Calculated properties

## Yb2Ni3B6 in Cmmm
r2SCAN results
elastic constant (C11): 352 GPa
elastic constant (C12): 102 GPa
elastic constant (C13): 117 GPa
elastic constant (C22): 418 GPa
elastic constant (C23): 72.2 GPa
elastic constant (C33): 342 GPa

## ScZrAu2 in Pm
r2SCAN results
bulk modulus: 127 GPa

## CrO<sub>3</sub>H<sub>3</sub> in #148
r²SCAN+U results
other spins edge below the valence band top: 1.44 eV
other spins edge above the conduction band bottom: 0.96 eV

## AlHf<sub>4</sub>P in #124
r2SCAN results
formation energy: -0.71 eV per atom

## NbRhSr<sub>4</sub>O<sub>8</sub> in #65
r2SCAN results
field gradient Vzz (Rh): -2.77 ×10²¹ V/m²
field gradient's asymmetry (Rh): 0.08
field gradient Vzz (Nb): 2.68 ×10²¹ V/m²
field gradient's asymmetry (Nb): 0.11
quadrupole coupling size (Nb): 20.7 MHz
highest NQR line (Nb): 3.45 MHz

## HoLa<sub>2</sub>Na<sub>3</sub>Se<sub>6</sub> in #12
r²SCAN+rVV10 results
nearest neighbours (Ho–Se): 2.87 Å
nearest neighbours (La–Se): 2.99 Å
nearest neighbours (Na–Se): 3.00 Å

## TaTi<sub>2</sub>Mg in #123
r2SCAN results
quadrupole coupling size (Ti): 11.7 MHz
highest NQR line (Ti): 2.50 MHz
field gradient Vzz (Ta): 21.4 ×10²¹ V/m²
field gradient's asymmetry (Ta): 0.00
quadrupole coupling size (Ta): 1644 MHz
highest NQR line (Ta): 352 MHz

## Sn<sub>3</sub>Au<sub>8</sub>Ca in #160
r2SCAN results
mean Bader basin volume (Ca): 13.6 Å³
mean Bader basin volume (Au): 20.8 Å³
mean Bader basin volume (Sn): 23.1 Å³

## Li3CoGa3O8 in R-3m
r²SCAN+U results
formation energy: -1.99 eV per atom

## AuAg<sub>6</sub>Pt<sub>2</sub> in #12
r2SCAN results
colour CIELAB (L*): 81
colour CIELAB (a*): 2
colour CIELAB (b*): 6
colour CIELAB (C*): 6

## CsRb2TlBr4 in P2/m
r²SCAN+rVV10 results
electrons per atom (filled shells, Cs 5p): 6.0
band centre from the valence band top (filled shells, Cs 5p): -6.63 eV
electrons per atom (filled shells, Rb 4p): 6.0
band centre from the valence band top (filled shells, Rb 4p): -9.23 eV
electrons per atom (filled shells, Tl 6s): 2.0
band centre from the valence band top (filled shells, Tl 6s): -3.25 eV

## Cr<sub>2</sub>La<sub>2</sub>BaO<sub>7</sub> in #139
r²SCAN+U results
nearest neighbours (Cr–O): 1.97 Å
nearest neighbours (La–O): 2.38 Å
nearest neighbours (Ba–O): 2.78 Å

## Ag<sub>2</sub>ICl<sub>4</sub> in #12
HSE06 results
calculated band gap: 0.00 eV

## MgCeNaBr<sub>6</sub> in #163
r²SCAN+U results
nearest neighbours (Mg–Br): 2.69 Å
nearest neighbours (Ce–Br): 2.92 Å
nearest neighbours (Na–Br): 3.03 Å

## CsTl3Cl4 in Cmmm
r²SCAN shifted to the HSE06 gap + SOC results
refractive index at 589 nm (along a): 2.03
refractive index at 589 nm (along b): 2.04
refractive index at 589 nm (along c): 2.04

## Zn<sub>2</sub>PtCa in #63
r2SCAN results
electrons per atom (filled shells, Pt 5d): 9.5
band centre from the Fermi level (filled shells, Pt 5d): -3.36 eV
electrons per atom (filled shells, Zn 3d): 10
band centre from the Fermi level (filled shells, Zn 3d): -7.38 eV